Within WC, monoclinic CoIr2RhY2 (C2/m, monoclinic) (remark: doubtful: it includes the strain energy of another functional's geometry) is found to have a mixing energy relative to Y2Ir3Rh and Y2Co3Rh in the R-3m structure of -33.20 meV per atom.